First-principles data

Bi2Cs2NaTl (space group Ibam) / r²SCAN+rVV10 / V/N: 41.3 Å³ per atom